First-principles data

Task: estimate the PBEsol result for the (100) surface of iron zirconium silicide Fe2ZrSi2 [#139] (5.7-Å-thick slab) (remark: doubtful).
Answer: average nearest-neighbor distance 2.344 Å, film thickness (nucleus to nucleus) 3.964 Å and minimum distance between any two atoms 2.183 Å

Q: What does PBE give for Al2PAs (11-20) [#156] (5.9-Å-thick slab)?
A: The average nearest-neighbor distance is 2.378 Å, the film thickness (nucleus to nucleus) is 4.498 Å and the minimum distance between any two atoms is 2.324 Å.